According to r²SCAN+SOC, free holes in stannite-type Cu2CdSiTe4 (remark: The undoped crystal's own electrons and holes change the coefficient by 10 μV/K or more up to 10¹⁸ per cm³ at 600 K and up to 10¹⁹ at 900 K, and the second set's often at heavier doping and lower temperature too. Those values hang on the gap, and on giving electrons and holes the same relaxation time. r2SCAN usually makes a gap too narrow. HSE06 gives these bands a gap of 1.10 eV) has a highest power factor over relaxation time (300 K) of 5.2 ×10¹⁰ W/(m K² s), a highest power factor over relaxation time (600 K) of 19 ×10¹⁰ W/(m K² s) and a highest power factor over relaxation time (900 K) of 39 ×10¹⁰ W/(m K² s).
At the r²SCAN+U level, Ba4Mn3ScO12 [R-3m] (at 600 K) shows a lattice thermal conductivity within one 100 nm grain (a) of 1.7 W/(m K), a lattice thermal conductivity within one 100 nm grain (b) of 1.7 W/(m K) and a lattice thermal conductivity within one 100 nm grain (c) of 2.1 W/(m K).
According to r²SCAN+rVV10 and r²SCAN, AgGaTeSe [#9] has an elastic constant (C11) of 82.7 GPa, an elastic constant (C12) of 35.6 GPa, an elastic constant (C13) of 47.7 GPa, an elastic constant (C22) of 83.4 GPa, an elastic constant (C23) of 47.9 GPa and an elastic constant (C33) of 64.2 GPa.
At the DFT-r2SCAN level, Ca2GaRhO5 [#36] shows a refractive indices for light polarised (along a) of 2.375, a refractive indices for light polarised (along b) of 2.241 and a refractive indices for light polarised (along c) of 2.046.